{"compound": "bismuth tungstate (Bi2WO6)", "space_group": "No. 41", "method": "HSE", "crystal density [g cm⁻³]": 9.12, "experiment": "Bi2WO6 (Pca21): density 9.5 g/cm³"}
{"compound": "CaZn12", "space_group": "I4/mmm", "system": "no spin", "method": "r²SCAN", "crystal density [g cm⁻³]": 6.86, "cohesive energy Ec [eV atom⁻¹]": 1.66, "electronic density of states at the Fermi level N(EF) [per eV per atom]": 0.234}